First-principles data

Si3C in P-4m2, no. 115
functional: r2SCAN
thermal pressure slope ∂P_th/∂T along a at 300 K: 1.1 MPa/K
∂P_b/∂T at constant strain at 300 K: 1.1 MPa/K
thermal pressure coefficient along the c axis at 300 K: 1.4 MPa/K